Within RPBE//rev-vdW-DF2, RhCl2 adsorbed on Rh(111) with an Si precoverage of 15.9 nm⁻² (1.01 nm² surface supercell) (remark: the same calculation in rev-vdW-DF2 missed its lab check on clean surfaces; a bond is so stretched that an adsorbate may be little more than its pieces) is found to have a formation energy, ΔE_form, using solid Rh, HCl gas and H2 gas as references of -1.41 eV and an E_ads − E_ads(clean surface), positive if weaker of -1.03 eV.

single Ru atom on freestanding monolayer h-BN with a divacancy (adsorbed state, relaxed) was studied in r²SCAN+rVV10 (remark: this method missed its lab check), where its d⊥ from the sheet mid-plane equals 0.89 Å.

Within r²SCAN+rVV10, polar orthorhombic (space group No. 29, Pca2_1) Hf0.5Zr0.5O2 containing W on 12.5% of cation sites and compensating cation-site vacancies on 6.25% of cation sites (0 GPa, one Zr14Hf12W4O64 quasirandom supercell, spatially uniform +P to −P switching, tetragonal pathway) (remark: the polar phase is strongly distorted; the tetragonal structure is distorted) is found to have a mean anion displacement between the two polarization states, relative to the cations of 0.428 Å and a path-averaged dynamical charge of the anion of -1.89 e.

Within r²SCAN+rVV10, polar orthorhombic (Pca21) HfO2 with Gd on 12.5% of the cation sites, Ge on 6.25% of the cation sites and compensating vacancies on 3.12% of the O sites (stress-free, one quasi-random Hf26Gd4Ge2O62 cell) (remark: not checked against measurements) is found to have an average ion-clamped dielectric constant ε∞ of 4.58.